Calculated properties

compound, system, method, remark, soft-mode frequency (E ∥ a) [cm-1], soft TO mode frequency for E ∥ b [cm-1], frequency of the soft mode polarized along c [cm-1], soft-mode fraction of the ionic dielectric constant along a, relative contribution of the soft mode to the lattice dielectric constant along b, soft-mode fraction of the ionic dielectric constant along c
Ca-substituted perovskite SrTiO3 (4 Ca on Sr sites per 8 formula units), "one quasi-random cell, (001) film at +1% biaxial strain, space group Pm, pseudocubic axes a ≤ b", PBEsol, "the same calculation in r2SCAN+rVV10 missed its lab check; the perovskite cell's tilts and polarity may come from its cation order; for one orientation of the dopants; the cell is polar, so this may be a frozen ferroelectric's response; r2SCAN+rVV10 missed a lab check of how strain shifts anatase's soft mode; omits the quantum motion that keeps real SrTiO3 non-polar", 179, 66, 100, 0.12, 0.53, 0.31